Simulation summary

At the PBE level, SrGd2Mg2 (I4/mmm, #139) shows a rigidity modulus of 18 GPa and a Young modulus of 45 GPa.

According to r²SCAN+rVV10, tetragonal CsPb2Br5 has a rigidity modulus of 11 GPa and a Young modulus of 28 GPa.

At the r2SCAN level, ScMoTcRu (F-43m, #216) shows a rigidity modulus of 102 GPa and a Young modulus of 265 GPa.

At the r2SCAN level, Re2Rh2IrAl4 (I4/mmm, #139) (no spin) shows a rigidity modulus of 135 GPa and a Young modulus of 343 GPa.

According to r2SCAN, CoPd2AuSn4 (P2/m, #10) has a rigidity modulus of 42 GPa and a Young modulus of 111 GPa.

According to r²SCAN+U, VOCl (Pmmn) has a rigidity modulus of 22 GPa and a Young modulus of 53 GPa.

According to r2SCAN, TaRu3B (Pm-3m) has a rigidity modulus of 190.4 GPa and a Young modulus of 470 GPa.

According to r2SCAN, ScMnSi (P-62m, #189) has a rigidity modulus of 75 GPa and a Young modulus of 179 GPa.

At the r²SCAN+rVV10 level, NaSbTe2 (R-3m) shows a rigidity modulus of 20 GPa and a Young modulus of 51 GPa.

According to r²SCAN+rVV10, RbBaBi (Pnma, #62) has a rigidity modulus of 8.2 GPa and a Young modulus of 21.4 GPa.

At the r2SCAN level, NiB (Pnma, #62) shows a rigidity modulus of 122 GPa and a Young modulus of 319 GPa.

At the r2SCAN level, Li3Y5W2B20 (Cmmm) shows a rigidity modulus of 146 GPa and a Young modulus of 341 GPa.